DFT results

At the PBEsol ΔSCF on HSE06 geometries level, an O atom (bonded to 1 H at 0.99 Å, 1 Zn at 2.00 Å and 2 In at 2.17 to 2.18 Å; bonded to the added H; 7.3 Å into the amorphous In3GaZn2O8 from the interface) at interstitial H (charge +1; 6.8 Å into the amorphous In3GaZn2O8 from the interface) in a stack of amorphous Al2O3 on amorphous In3GaZn2O8 (remark: atoms' shifts narrowly missed their lab check; one small model of the interface) shows a XPS binding-energy shift of O 1s from the same atom's defect-free value of 2.30 eV, an initial-state part of the defect-induced O 1s BE shift (same atom, with vs. without the defect) of 1.74 eV and a contribution of final-state screening to the oxygen 1s XPS shift compared with the same atom without the defect of 0.56 eV.

At the HSE06 ΔSCF on r2SCAN+rVV10 geometries level, an O atom (in C4H13HfN2O; bonded to H and Hf; accepting 2 H bonds from O) of the adsorbed product of the step O-Hf(NMe2)3* + H2O → O-Hf(NMe2)2(OH)* + HNMe2 (earlier: Hf(NMe2)4 binds at O-H and loses NMe2 as HNMe2) on amorphous HfO2 surface at a coverage of 6.7 OH per nm² (areal coverage of 0.84 per square nanometer) (remark: not checked against measurements; one small patch, and a learned potential made the glass; the product may have lower forms) shows an O 1s chemical shift referenced to the oxygen atom bonded to 2 H in the free H2O molecule of -3.87 eV.

At the r2SCAN ΔSCF on r2SCAN+rVV10 geometries level, an O atom (in CH2O; bonded to C, and to Si of the surface) of reacted HCHO (inserted into a surface Si-Si bond) on OH/H-terminated Si(100)-(2×1) (one of each per dimer, all OH on the same side of the dimer row) (areal coverage of 0.85 per square nanometer) (remark: not checked against measurements; the surface is metastable, as it has a lower form; other products may be lower) shows an O 1s BE shift (reference: O attached to C in HCHO vapor) of -3.17 eV, an initial-state term of ΔEB(O 1s) relative to O attached to C in HCHO gas of -0.17 eV and an electronic relaxation part of the oxygen 1s XPS shift, referenced to O attached to C in HCHO vapour of -3.00 eV.

At the LAK ΔSCF on r2SCAN geometries level, an O atom (of a hydroxyl; neighbours Ga at 1.86 Å (which has 4 O), Zn at 2.16 Å (4 O), Zn at 2.20 Å (4 O); H at 1.046 Å; 1.05 Å from the defect) at interstitial H (charge -1; as a hydroxyl; nearest metals Ga at 2.3 Å, Zn at 2.4 Å, Zn at 2.6 Å, Zn at 2.7 Å and Zn at 2.9 Å) in amorphous gallium-zinc oxide (1:1 Ga:Zn) (remark: a learned potential made the glass; metals trap two of the electrons; without the cell's charged background, about 0.2 eV higher per unit of positive charge) shows an O 1s core-level binding energy shift relative to the O average in the defect-free film of 1.14 eV.

At the HSE06 ΔSCF level, an O atom (bonded to 2 Al at 1.77 to 1.88 Å and 1 Ga at 1.85 Å; 4.7 Å from the defect's centre; 0.5 Å into the amorphous Al2O3 from the interface) at an O vacancy (charge 0; 1.4 Å into the amorphous InGaZn4O7 from the interface) in a stack of amorphous InGaZn4O7 with an amorphous Al2O3 overlayer (remark: atoms' shifts narrowly missed their lab check; one small model of the interface) shows a XPS binding-energy shift of O 1s from the same atom's defect-free value of -0.01 eV.

At the HSE06 ΔSCF on r2SCAN geometries level, an O atom (neighbours In at 2.03 Å (which has 5 O), In at 2.12 Å (5 O), In at 2.16 Å (5 O); 2.71 Å from the defect) at an O vacancy holding one H (charge +1; as H on metal; the missing O was bonded to 3 In; nearest metals In at 2.1 Å, In at 2.3 Å, In at 2.5 Å, In at 3.1 Å and In at 3.2 Å) in In-Ga-Zn oxide (amorphous, 4:1:1 metal atomic ratio) (remark: not checked against measurements; a learned potential made the glass; without the cell's charged background, about 0.2 eV higher per unit of positive charge) shows an O 1s core-level binding energy shift relative to the O average in the defect-free film of -0.47 eV.

At the r2SCAN ΔSCF level, Be on Ga's site next to Ca on Ga's site in beta-Ga2O3 (space group C2/m) (charge 0, on the Ga site with 4 O at 1.84 to 1.87 Å and the Ga site with 6 O at 1.94 to 2.08 Å, atom: O with 1 O at 1.51 Å, 1 Be at 1.72 Å, 1 Ga at 2.16 Å and 1 Ca at 2.40 Å, 1.7 Å from the defect) (remark: such values missed their lab check; less sure, as charge may have moved towards the hole) shows an O 1s core-level shift relative to the same site in the perfect crystal of 1.98 eV, an O 1s XPS chemical shift vs. the mean of all oxygen sites in the defect-free crystal of 1.76 eV and a final-state relaxation contribution to the O 1s BE shift from the perfect-lattice value at the same site of -0.03 eV.

According to PBEsol ΔSCF on r2SCAN geometries, the (Al_La + Hf_La) complex in hexagonal lanthanum sesquioxide (charge +1, atom: O with 1 Al at 1.80 Å, 1 Hf at 2.12 Å and 2 La at 2.48 to 2.49 Å, 1.8 Å from the defect) (remark: such values missed their lab check) has an O 1s core-level shift relative to the same site in the perfect crystal of 0.83 eV and an O 1s XPS chemical shift vs. the mean of all oxygen sites in the defect-free crystal of 0.96 eV.

According to PBEsol ΔSCF on r2SCAN+rVV10 geometries, an O atom (bonded to C, and to 2 Zn of the surface) of intact adsorbed hexafluoroacetylacetone (enol) on hydroxyl-terminated wurtzite ZnO(0001) with bridging OH at a surface density of 5.6 nm⁻² (areal coverage of 0.92 per square nanometer) (remark: not checked against measurements; the slab has an unscreened polarization field; a bond of the surface opens) has an O 1s chemical shift relative to O bonded to C in gas-phase Hhfac of -4.33 eV.

According to r2SCAN ΔSCF on HSE06 geometries, an O atom (bonded to 2 Al at 1.83 to 1.89 Å and 1 Ga at 1.91 Å; 2.5 Å from the defect's centre; 1.0 Å into the amorphous Al2O3 from the interface at the Ga face (0001) of Al0.25Ga0.75N) at an O vacancy (charge 0; 3.0 Å into the amorphous Al2O3 from the interface at the Ga face (0001) of Al0.25Ga0.75N) in a stack of Al2O3 on (0001)-oriented Al0.25Ga0.75N (remark: atoms' shifts narrowly missed their lab check; one small model of the interface; the glass has partly ordered) has an O 1s core-level shift with respect to the mean binding energy in the interior of a-Al2O3 without the defect of -0.90 eV.

According to PBEsol ΔSCF on r2SCAN+rVV10 geometries, an O atom (in H2HfO2; bonded to H and Hf; one of 2 alike) of the adsorbed product of the step O-H* + O-Hf(OH)3* → (O)2Hf(OH)2* + H2O (earlier: HfCl4 binds at O-H and loses Cl as HCl, then H2O replaces the grafted group's Cl with OH, releasing HCl (three times)) on hydroxylated α-Al2O3(0001) (15.3 bridging OH/nm²) (areal coverage of 0.73 per square nanometer) (remark: its lab check passed, but had no case like this; the product may have lower forms) has an O 1s CLS relative to the substrate component of 1.31 eV.

At the HSE06 ΔSCF on r2SCAN geometries level, vanadium (V, which isn't a vacancy) on Ti's site in rutile TiO2 (space group P42/mnm) (charge +1, atom: O with 1 V at 1.76 Å and 2 Ti at 2.08 to 2.13 Å, 1.8 Å from the defect) (remark: such values missed their lab check) shows an O 1s BE shift vs. pristine crystal of 0.41 eV.

At the HSE06 ΔSCF on r2SCAN geometries level, an O atom (neighbours Ga at 1.81 Å (which has 4 O), Ga at 1.90 Å (5 O), In at 2.08 Å (5 O)) in amorphous indium-gallium oxide (1:2 In:Ga) (defect-free quenched configuration #8) (remark: not checked against measurements; a learned potential made the glass) shows an O 1s core-level binding energy shift relative to the O average in the defect-free film of -0.20 eV.

According to PBEsol ΔSCF on r2SCAN geometries, an O atom (bonded to 2 Ti at 1.92 to 2.11 Å and 1 Hf at 2.07 Å; 2.9 Å from the defect's centre; 1.8 Å into the monoclinic HfO2(010) from the electrode's outer plane) at N on O's site (1.5 Å into the monoclinic HfO2(010) from the electrode's outer plane) in a stack of O-enriched TiN(001)/monoclinic HfO2(010)/TiN(001) heterostructure (O excess of 7.5 nm⁻²) (remark: atoms' shifts narrowly missed their lab check; one small model of the interface; includes a wider rearrangement of the stack) has a XPS binding-energy shift of O 1s from the same atom's defect-free value of -0.65 eV, an initial-state part of the defect-induced O 1s BE shift (same atom, with vs. without the defect) of -0.48 eV and a contribution of final-state screening to the oxygen 1s XPS shift compared with the same atom without the defect of -0.17 eV.

At the r2SCAN ΔSCF level, an O atom (neighbours Ga at 1.93 Å (which has 5 O), Ga at 1.95 Å (5 O), In at 2.27 Å (6 O), In at 2.47 Å (6 O)) in amorphous In-Ga-Zn oxide (In:Ga:Zn = 3:2:1) (defect-free, quenched sample 7) (remark: not checked against measurements; a learned potential made the glass) shows an O 1s core-level binding energy shift relative to the O average in the defect-free film of 0.08 eV.

According to PBEsol ΔSCF on r2SCAN+rVV10 geometries, an O atom (in ClMoO2; bonded to Mo, and to Y of the surface) of reacted MoO2Cl2 (split into ClMoO2 (on O and Y) and Cl (on Y)) on Y2O3(111) (bixbyite, hydroxylated, bridging OH: 3.1 nm⁻²) (areal coverage of 0.52 per square nanometer) (remark: not checked against measurements; other products may be lower) has an O 1s BE shift (reference: O attached to Mo in MoO2Cl2 vapor) of -4.24 eV.

At the PBEsol ΔSCF on HSE06 geometries level, an O atom (bonded to 3 Hf at 2.02 to 2.22 Å; 2.2 Å from the defect's centre; 3.1 Å into the monoclinic HfO2 from the interface) at an O vacancy (charge +2; 2.5 Å into the monoclinic HfO2 from the interface) in a stack of monoclinic HfO2(001) on amorphous SiO2 (remark: atoms' shifts narrowly missed their lab check; one small model of the interface) shows a XPS binding-energy shift of O 1s from the same atom's defect-free value of 0.84 eV, an initial-state part of the defect-induced O 1s BE shift (same atom, with vs. without the defect) of 0.88 eV and a contribution of final-state screening to the oxygen 1s XPS shift compared with the same atom without the defect of -0.04 eV.

According to HSE06 ΔSCF on r2SCAN+rVV10 geometries, an O atom (in C6H13O3V; bonded to C and V) of the adsorbed product of the step O-VO(OiPr)2* + H → O-VO(OiPr)(OCMe2)* + H2 (earlier: VO(OiPr)3 binds at O-H and loses OiPr as iPrOH) on (101) surface of α-cristobalite SiO2 with a single-silanol density of 4.9 nm⁻² (areal coverage of 0.61 per square nanometer) (remark: not checked against measurements; the product may have lower forms; less sure, as electrons probably drifted into a level that the hole pulls down) has a core-level O 1s binding-energy shift (relative to O bonded to C and V in gaseous VO(OiPr)3) of 1.77 eV.

At the LAK ΔSCF on r2SCAN geometries level, an O atom (neighbours Zn at 1.91 Å (which has 4 O), Zn at 1.94 Å (4 O), In at 2.14 Å (5 O), In at 2.37 Å (4 O); 3.3 Å from the defect) at an O vacancy holding one H (charge -1; as H on metal; the missing O was bonded to 3 In and 1 Zn; nearest metals In at 2.1 Å, Zn at 2.3 Å, In at 2.4 Å, In at 2.4 Å and In at 3.1 Å) in In-Ga-Zn oxide (amorphous, 1:3:6 metal atomic ratio) (remark: not checked against measurements; a learned potential made the glass; it may ionize in a larger cell; metals trap two of the electrons, and in HSE06 such forms are almost never as stable as charge +1; without the cell's charged background, about 0.2 eV higher per unit of positive charge) shows an O 1s core-level binding energy shift relative to the O average in the defect-free film of -0.93 eV.

At the LAK ΔSCF on r2SCAN geometries level, an O atom (neighbours Zn at 1.95 Å (which has 3 O), In at 2.08 Å (5 O), In at 2.11 Å (6 O), In at 2.34 Å (6 O); 2.98 Å from the defect) at interstitial H (charge -1; as H on metal; nearest metals Zn at 1.7 Å, In at 2.2 Å, In at 2.4 Å, Zn at 3.1 Å and In at 3.1 Å) in amorphous In-Zn oxide (In:Zn = 5:1) (remark: not checked against measurements; a learned potential made the glass; usually not the lowest form at this charge; includes a lasting rearrangement of the glass; without the cell's charged background, about 0.2 eV higher per unit of positive charge) shows an O 1s core-level binding energy shift relative to the O average in the defect-free film of 0.40 eV.

At the HSE06 ΔSCF on r2SCAN geometries level, an O atom (neighbours Ga at 1.82 Å (which has 4 O), In at 2.11 Å (6 O), In at 2.30 Å (5 O); 3.31 Å from the defect) at an O vacancy holding one H (charge +1; as H on metal; the missing O was bonded to 4 In; nearest metals In at 2.0 Å, In at 2.0 Å, In at 2.3 Å, In at 3.6 Å and In at 3.6 Å) in In-Ga-Zn oxide (amorphous, 5:1:3 metal atomic ratio) (remark: not checked against measurements; a learned potential made the glass; without the cell's charged background, about 0.2 eV higher per unit of positive charge) shows an O 1s core-level binding energy shift relative to the O average in the defect-free film of -0.44 eV.

At the PBEsol ΔSCF on HSE06 geometries level, an O atom (bonded to 3 Hf at 1.95 to 2.24 Å; 5.6 Å into the amorphous HfO2 from the interface) in a stack of amorphous InGaZn4O7 with an amorphous HfO2 overlayer (remark: atoms' shifts narrowly missed their lab check; one small model of the interface) shows a core-level shift (CLS) of O 1s from its mean binding energy at interior sites of the amorphous HfO2 of 0.33 eV, an initial-state O 1s CLS (vs. a-HfO2 interior average) of 0.25 eV and an electronic relaxation contribution to the O 1s BE shift from the average over interior oxygen atoms of the amorphous HfO2 of 0.08 eV.

At the LAK ΔSCF on r2SCAN geometries level, an O atom (of a hydroxyl; neighbours Ga at 1.85 Å (which has 4 O), In at 2.27 Å (6 O), In at 2.40 Å (6 O); H at 0.977 Å; 0.98 Å from the defect) at interstitial H (charge -1; as a hydroxyl; nearest metals Ga at 2.3 Å, In at 2.6 Å, In at 2.8 Å, Ga at 3.0 Å and In at 3.3 Å) in amorphous indium-gallium oxide (3:1 In:Ga) (remark: a learned potential made the glass; the structure isn't a minimum in HSE06; it may ionize in a larger cell; metals trap two of the electrons, and in HSE06 such forms are almost never as stable as charge +1; includes a lasting rearrangement of the glass; without the cell's charged background, about 0.2 eV higher per unit of positive charge) shows an O 1s core-level binding energy shift relative to the O average in the defect-free film of 2.01 eV.

At the r2SCAN ΔSCF level, an O atom (neighbours Zn at 1.93 Å (which has 4 O), In at 2.10 Å (5 O), In at 2.16 Å (5 O); 2.26 Å from the defect) at an O vacancy holding one H (charge +1; as H on metal; the missing O was bonded to 2 In and 1 Ga; nearest metals Ga at 1.9 Å, In at 1.9 Å, In at 2.5 Å, Ga at 2.9 Å and Zn at 3.0 Å) in In-Ga-Zn oxide (amorphous, 2:3:1 metal atomic ratio) (remark: not checked against measurements; a learned potential made the glass; without the cell's charged background, about 0.2 eV higher per unit of positive charge) shows an O 1s core-level binding energy shift relative to the O average in the defect-free film of 0.23 eV.